{"compound": "L12 NiFe3", "method": "DFT-r2SCAN", "computed VBM–CBM gap [eV]": 0.00}